First-principles data

GGA-PBE run on Sr2Ag2AsSb [P-6m2] finished: volume per atom = 27.4 A^3/atom